We ran r2SCAN+rVV10 on CsRbSe₅ (Cm) and found that its electron mass (at 8° from the normal to the bc plane) is 0.28 m_e, its electron mass (at 8° from c) is 0.93 m_e and its electron mass (along b) is 3.6 m_e.
When Cd2Pt3O8 (R-3m) is calculated with DFT (r2SCAN), the electron mass (in the ab plane) is 1.2 m_e and the electron mass (along c) is 1.3 m_e.